Simulation summary

FeCoGeSi in P21; PBE; mean distance from the Co site to its 13 nearest neighbours 2.603 Å
Co2GeSi in P21; PBEsol; mean distance from the Co site to its 13 nearest neighbours 2.562 Å